DFT (r2SCAN) run on lanthanum cobalt germanide (LaCoGe) in No. 129, spin polarisation off finished: E_form = -0.54 eV atom⁻¹
DFT (r2SCAN) run on thorium niobium germanide (ThNbGe) in No. 129 finished: E_form = -0.61 eV atom⁻¹
DFT (PBEsol) run on NO27STa7Zn8 in No. 6 finished: E_form = -2.10 eV atom⁻¹
r2SCAN+rVV10 run on vanadium sulfide (VS) in No. 194 finished: E_form = -1.34 eV atom⁻¹; vs observed: formation enthalpy -188 kJ/mol (B8, 298 K)
DFT (r2SCAN) run on B9C2N9 in No. 6 finished: E_form = -1.19 eV atom⁻¹
r2SCAN+rVV10 run on lithium lutetium copper selenide (LiLu2CuSe4) in No. 6 finished: E_form = -1.60 eV atom⁻¹
DFT (r2SCAN) run on lead tungsten oxide (PbW2O8) in No. 198 finished: E_form = -1.84 eV atom⁻¹
DFT (r2SCAN) run on lanthanum plutonium iridium oxide (La12PuIr5O36) in No. 2 finished: E_form = -2.60 eV atom⁻¹
HSE06+D3 run on potassium magnesium bismuth telluride (KMg2BiTe) in No. 62 finished: E_form = -0.76 eV atom⁻¹
DFT (r2SCAN) run on lead oxide (PbO) in No. 198 finished: E_form = -1.19 eV atom⁻¹; vs observed: PbO (phase not stated): formation enthalpy -217.32 kJ/mol, or -1.1262 eV/atom (298.15 K)
r2SCAN+rVV10 run on lead beryllium sulfide (Pb26BeS27) in No. 44 finished: E_form = -0.66 eV atom⁻¹
r2SCAN+rVV10 run on Pt2GaAl in P21 finished: E_form = -0.88 eV atom⁻¹
DFT (r2SCAN) run on copper tantalum oxide (Cu9Ta8O24) in No. 12 finished: E_form = -2.18 eV atom⁻¹
DFT (r2SCAN) run on AlNO3Pr2 in No. 71 finished: E_form = -2.94 eV atom⁻¹
DFT (r2SCAN) run on palladium aluminum hydride (Pd3AlH) in No. 127 finished: E_form = -0.55 eV atom⁻¹
r2SCAN+U+rVV10 run on CuH2O8S2 in No. 14 finished: E_form = -1.29 eV atom⁻¹
DFT (r2SCAN) run on ordered Cu3Ta0.2Nb0.8S4 in No. 81 finished: E_form = -0.72 eV atom⁻¹
r2SCAN+rVV10 run on InPO4 in Imma finished: E_form = -2.24 eV atom⁻¹
r2SCAN+rVV10 run on AsCsS2 in No. 12 finished: E_form = -0.79 eV atom⁻¹
r2SCAN+rVV10 run on K2Se3S22 in C2 finished: E_form = -0.14 eV atom⁻¹
r2SCAN+rVV10 run on cubic perovskite KO3Pa finished: E_form = -3.39 eV atom⁻¹
DFT (r2SCAN) run on Ba-Pt-Ag-Cd compound Ba2Pt3Ag8Cd6 in No. 166 finished: E_form = -0.28 eV atom⁻¹
r2SCAN+U+rVV10 run on TlFe(CO3)(SeO3) in R3 finished: E_form = -1.29 eV atom⁻¹
DFT (r2SCAN) run on FeNi8Cu6 in P-3m1 finished: E_form = 0.01 eV atom⁻¹
DFT (r2SCAN) run on lanthanum iridium selenide (LaIrSe3) in No. 62 finished: E_form = -1.33 eV atom⁻¹
DFT (r2SCAN) run on titanium vanadium boride (TiVB3) in No. 63 finished: E_form = -0.87 eV atom⁻¹
DFT (r2SCAN) run on Ge3Mn2O18Sr6Ti in No. 47 finished: E_form = -2.67 eV atom⁻¹
DFT (r2SCAN) run on double perovskite CuLa2O6Rh finished: E_form = -2.33 eV atom⁻¹
hybrid DFT (HSE06) run on CsNb3O8 in P21/m finished: E_form = -2.69 eV atom⁻¹
DFT (r2SCAN) run on Pd-In compound PdIn2 in No. 225 finished: E_form = -0.48 eV atom⁻¹
hybrid DFT (HSE06) run on CdGaNO in No. 29 finished: E_form = -0.80 eV atom⁻¹
hybrid DFT (HSE06) run on ScHfTaO6 in P42nm finished: E_form = -3.41 eV atom⁻¹